First-principles data

When trigonal Ge7Pb [#156] is calculated with optB86b-vdW, the ΔHf is 0.12 eV atom⁻¹.
We ran r2SCAN on orthorhombic GeO8Si3 [#47] (+0.5% uniaxial strain along [100]) and found that its d_max from O to its first coordination shell is 1.884 Å and its average lateral strain is -0.149 %.
We ran revPBE on hexagonal KPZn [#194] (+1% biaxial strain in the (0001) plane) and found that its strain-induced change in total energy is 1.851 meV atom⁻¹ and its half-trace of the in-plane stress tensor (compression negative) is 1.195 GPa.
When rhombohedral Hg6SeTe6Zn [#160] (+2% uniaxial strain along [0001]) is calculated with PBEsol, the unit cell dimension a is 4.500 Å, the lattice parameter c is 79.27 Å, the ρ is 7.573 g/cm3, the mean NN distance is 2.768 Å, the shortest Zn–neighbor distance in the first coordination shell is 2.652 Å and the d_max from Zn to its first coordination shell is 2.664 Å.